When the Si(CH3)2(N(CH3)2) surface species on W(110) is calculated with rev-vdW-DF2, the shortest bond from adsorbate N to surface W is 2.28 Å, the shortest bond from adsorbate Si to surface W is 2.57 Å, the C-N bond length within the adsorbate is 1.48 Å, the N-Si bond length within the adsorbate is 1.86 Å and the longest Si-C bond length within the adsorbate is 1.92 Å.